{"formula": "Zr3TaSe8", "sg": "C2/m", "case": "sheet, 2 layers", "xc": "rVV10", "calculated band gap [eV]": 0.0}
{"formula": "Ba5O4", "sg": "I4/m", "xc": "PBEsol", "calculated band gap [eV]": 0.0}
{"formula": "ScPdP", "sg": "P-62m", "case": "(10-10) surface, 11.3 Å film", "xc": "HSE06", "calculated band gap [eV]": 0.0}
{"formula": "SrAuZn3(100) surface", "sg": "I4mm", "case": "4.3 Å slab", "xc": "PBEsol", "calculated band gap [eV]": 0.0}
{"formula": "BiF3", "sg": "Cmcm", "case": "(001) surface, 10.9 Å film", "xc": "HSE06", "calculated band gap [eV]": 6.2}
{"formula": "PdCo2NiGe2", "sg": "P3m1", "case": "(11-20) surface, 8.0 Å film", "xc": "HISS", "calculated band gap [eV]": 0.0}
{"formula": "Fe2Zr3Si4", "sg": "C2/m", "xc": "PBEsol", "calculated band gap [eV]": 0.0}
{"formula": "Li2TlAsS4", "sg": "I-42m", "case": "(100) surface, 13.2 Å film", "xc": "HSE12+SOC", "calculated band gap [eV]": 2.8}